First-principles data

At the SevenNet-0 (machine-learned potential) level, tetragonal In3P2Sb in I-4m2 shows an average volume per atom of 29.6 A^3/atom.
According to HSE06, the (10-10) face of trigonal CMoW in P-3m1 (7.9 Å film) (remark: doubtful: it includes the strain energy of another functional's geometry) has a specific surface energy of 3.31 J/m2.
According to r2SCAN, the (010) face of orthorhombic I3Tl in Pnma (15.5 Å film) has a VBM depth below vacuum of 6.25 eV.
According to r2SCAN, cubic Cu2Ni3PdSn2 in Pn-3m has a mass per unit volume of 9.804 g/cm3, a mean nearest-neighbour distance of 2.611 angstrom, a lattice parameter a of 6.029 angstrom, an average bond length from Ni to its 8 closest atoms of 2.611 angstrom and an average bond length from Pd to its 8 closest atoms of 2.611 angstrom.
At the HSE06 level, Se_S in a sheet of CoSTe (1 in 12) shows a substitutional energy of -0.03 eV.
At the PBEsol level, monoclinic HgSe4Zn3 in Cm shows an incompressibility of 61 GPa.
According to r2SCAN, the (11-20) face of rhombohedral Br3CsSr in R3c (12.5 Å film) has a VBM depth below vacuum of 6.80 eV.
According to PET-OMat-S (machine-learned potential), hexagonal Cr3Nb3Ta in P6mm has an average volume per atom of 15.6 A^3/atom.
At the r²SCAN+D3(BJ) level, the (101) surface of V8W in I4/mmm (5.7 Å film) shows a DOS within ~0.2 eV of E_F of 1.307 states/eV per atom.
According to r2SCAN, a (001) slab of Bi2Pd5Sr (about 12 Å thick (on the ordered crystal's own axes), with Pb for the outermost Bi) has a DOS within ~0.2 eV of E_F of 0.718 states/eV per atom.
At the r2SCAN level, monoclinic Nb2Te3 in C2/m (remark: doubtful: it relaxed to a cell whose proportions differ from the given one's by over 8%) shows an average volume per atom of 26.9 A^3/atom.
According to mBEEF, a neutral Mn-on-Co antisite in Mn3Co4Al in I4/mmm (32-atom cell) has a DOS within ~0.4 eV of E_F of 0.688 states/eV per atom, a spin polarisation near the Fermi level of 46.46 %, a net spin magnetic moment per cell of 52.87 μ_B and a largest atomic spin magnetic moment of 3.510 μ_B.
At the optPBE-vdW level, a neutral H interstitial in Ti3CuZn2 in P4/mmm (24-atom cell) shows a DOS within ~0.4 eV of E_F of 1.078 states/eV per atom.
At the r2SCAN level, Bi_Ta in hexagonal MoNbSe8Ta2 in P-6m2 (25% Bi) shows a DOS within ~0.4 eV of E_F of 0.509 states/eV per atom.
According to HSE06, Ca_Al (q = 0) in tetragonal AlCaGePt2 in P4/nmm (30-atom cell, from the pure elements) (remark: doubtful: it includes the strain energy of another functional's geometry) has a ΔE_f of 1.59 eV.
At the TM level, a (110) slab of NbO4Ti (about 7 Å thick ({100} on the underlying tetragonal axes), with Se for the outermost O) shows an electron work function of 5.20 eV.
According to LDA, the (110) surface of V3S4 in C2/m (6.1 Å film) (remark: not the ground state; doubtful: it includes the strain energy of another functional's geometry) has a specific surface energy of 1.30 J/m2.
According to r²SCAN+D3(BJ)-ATM, Zr2Au2AlGa in P-4m2 has a mixing enthalpy with respect to F-43m ZrAuGa and F-43m ZrAuAl of -0.392 meV per atom.
At the PBEsol level, Mn_Ni in rhombohedral IrNi3Si4 in R3 (1 in 12) shows a substitutional energy of -0.64 eV.
At the PBEsol level, tetragonal Au2Nb2V in I4/mmm shows a DOS within ~0.4 eV of E_F of 0.722 states/eV per atom.
According to PBEsol, KHBr2 in I4/mcm has an incompressibility of 13 GPa.
According to SG4, the (10-11) surface of CaPt6B2 in P6/mmm (14.4 Å film) has a computed band gap E_g of 0.00 eV.
According to r2SCAN, Pb_Ga in hexagonal CaGa2Rh3 in P6/mmm (1 in 12) has a substitutional energy of 1.60 eV.
At the r2SCAN level, monoclinic BRh2Zn in P21/m shows a lattice parameter a of 2.901 angstrom, a lattice parameter b of 5.675 angstrom and a unit-cell parameter c of 5.923 angstrom.